HgMgS2 (R3m) / PBEsol / E_f -0.79 eV atom⁻¹